DFT results

ordered CaBr1.5Cl0.5 (Pm), [001] axis strained uniaxially by +1.2% | revTPSS | calculated VBM–CBM gap: 4.88 eV